Calculated properties

Crystal & Symmetry & System & Theory & Remark & Result \\
\hline
Sn$_4$Cd$_3$HgSe$_8$ & R3m & - & rev-vdW-DF2 & - & atomic volume 31 Å3/atom \\
Cu3AsS4 & I-42m & C substituting for S, 1 in 16 & HSE & - & mean density of states in a window of roughly ±0.4 eV centred on E$_F$ 0.172 states/eV per atom \\
Na3ScBr6 & P-31c & (0001) surface, 12.9 Å film & HSE12 & - & electron affinity χ 3.2 eV \\
ZrSnS$_2$Te$_2$ & Pm & ultrathin sheet, N = 5 layers & DFT-LDA & - & mean density of states in a window of roughly ±0.2 eV centred on E$_F$ 0.267 states/eV per atom \\
CdTiTeO$_6$ & P312 & (11$\bar{2}$0) facet, film 5.2 angstroms in thickness & GGA-PBEsol & - & surface energy per unit area 1.1 J/m^2 \\
Ta$_2$MnOs & P4/mmm & - & WC & - & mean density of states in a window of roughly ±0.4 eV centred on E$_F$ 0.812 states/eV per atom; spin polarization near the Fermi level 25.18 %; largest single-site spin moment (m$_{max}$) 0.355 Bohr magnetons \\
TiNb$_5$Co$_8$Ag$_2$ & P2/m & - & PET-OMat-S (machine-learned potential) & - & atomic volume 14 Å3/atom \\
Cs$_2$GeF$_2$Cl$_4$ & I4/mmm & (100) facet, film 3.5 angstroms in thickness & r2SCAN+SOC & doubtful: it includes the strain energy of another functional's geometry & surface energy per unit area 0.2 J/m^2 \\
FeCuO & P4/nmm & ultrathin sheet, N = 2 layers & MVS & not the ground state & work function Φ 4.1 eV \\
ordered GaP$_{0.75}$Sb$_{0.25}$ & P3m1 & neutral phosphorus vacancy defect (Vac$_{\mathrm{P}}$) (site 3 of 3), 32-atom supercell & HSE & - & theoretical maximum gap around the Fermi energy 0.321 eV; theoretical HOMO-LUMO energy gap ΔE$_{HL}$ 0.000 eV \\
wolframite-type gallium tantalate & - & iridium at the tantalum position (Ir$_{\mathrm{Ta}}$), substitution level 1/4 & PBEsol+SOC & doubtful & M$_{tot}$ per cell 0.296 Bohr magnetons; largest single-site spin moment (m$_{max}$) 0.150 Bohr magnetons; maximum absolute local orbital moment 0.011 Bohr magnetons \\
SrPd2P4 & I4/mmm & - & PET-OMAD-S (machine-learned potential) & - & formation enthalpy -0.7 eV per atom \\